Calculated properties

surface step NbCl₅* + SiCl₃* → NbCl₄* + SiCl₄* on the silicon-terminated (101̄2) face of NbSi₂
functional: rev-vdW-DF2
remark: the surface itself rearranges; a much lower path may exist; further bonds break past the saddle
Nb-Cl distance in the transition state (breaking bond): 2.64 Å
Cl-Si distance in the transition state (forming bond): 2.70 Å
magnitude of the transition state's imaginary frequency (rigid slab): 143 cm-1
net Bader charge on the adsorbate in the transition state: -1.70 e
zero-point correction to the forward barrier: -0.02 eV